First-principles data

compound	case	theory	remark	initial-state In 1s core-level binding energy shift relative to the In average in the defect-free film [eV]	In 1s binding energy shift in the initial-state approximation, relative to the same atom without the defect [eV]
a-InZnO (In:Zn = 5:1)	In atom (bonded to 5 O; 2.57 Å from the defect) at an O vacancy holding two H (charge 0; as two H on metals; the missing O was bonded to 3 In; nearest metals In at 1.8 Å, In at 2.2 Å, In at 2.3 Å, In at 3.1 Å and In at 3.3 Å)	r²SCAN	not checked against measurements; a learned potential made the glass; includes a lasting rearrangement of the glass; with the core hole its sign may differ	-0.19	0.03
amorphous In-Zn oxide (In:Zn = 1:2)	In atom (with a share of the trapped electrons; neighbours O at 2.13, 2.16, 2.16, 2.22 and 2.25 Å; nearest metal Zn at 2.88 Å; 2.53 Å from the defect) at interstitial H (charge -1; as a hydroxyl; nearest metals Zn at 2.4 Å, In at 2.5 Å, Zn at 2.6 Å, In at 2.7 Å and Zn at 2.7 Å)	r²SCAN	not checked against measurements; a learned potential made the glass; it may ionize in a larger cell; metals trap two of the electrons, and in HSE06 such forms are almost never as stable as charge +1; without the cell's charged background, about 0.2 eV higher per unit of positive charge; with the core hole its sign may differ	0.12	0.48